{"compound": "SbSe2", "space_group": "C2", "method": "HSE06+D3", "average distance from the Sb site to its 3 nearest neighbors [Å]": 2.763}
{"compound": "Al3B3N5Sb", "space_group": "Cm", "method": "r2SCAN+D3(BJ)", "average distance from the Sb site to its 3 nearest neighbors [Å]": 2.291}